DFT results

(101) surface of α-cristobalite SiO₂ with 4.9 Q³ silanols per nm², reaction In-O-H* + SiMe3(NMe2) → In-O-SiMe3* + HNMe2 (next cycle's ligand exchange; following O-H* + InMe3 → O-InMe2* + CH4 and then O-InMe2* + H2O → O-InMe(OH)* + CH4 and then O-InMe(OH)* + H2O → O-In(OH)2* + CH4; the grafted In is bonded to one O and one OH of the surface), periodic cell with a 1.63 nm² cross section by r2SCAN+rVV10 (remark: the saddle covers only a later part of the step; the starting surface has a lower form; charges from the smooth valence density) → q_Bader(reacting Si) at the TS 2.88 e, q_Bader(reacting N) at the TS -1.34 e
β-Si₃N₄(101̄0) with 4.5 × 10¹⁴ NH₂/cm² and 4.5 × 10¹⁴ NH/cm², etch step (*N)SiF3 + H2O(g) → *NH + SiF3(OH)(g) (H2O breaking the last Si-N back bond; once the site has reacted with 2 HF; the site also has a dative bond to *NH2), periodic slab with a lateral area of 1.32 nm² by r2SCAN+rVV10 (remark: charges from the smooth valence density) → net Bader charge on the Si atom involved in the reaction at the transition state 3.25 e, net Bader charge on the O atom involved in the reaction at the transition state -1.43 e, net Bader charge on the H atom involved in the reaction at the transition state 0.63 e
diamond (111) face with all other surface sites capped by H atoms, reaction H(g) + SiH2Cl* → SiH2* + HCl(g) (abstraction by a radical) at a surface C atom, C-H at a neighbouring site, 0.88 nm² periodic surface cell by r2SCAN+rVV10 → net Bader charge of the reacting Si atom at the saddle point 2.48 e, net Bader charge of the reacting Cl atom at the saddle point -0.58 e, net Bader charge of the reacting H atom at the saddle point 0.07 e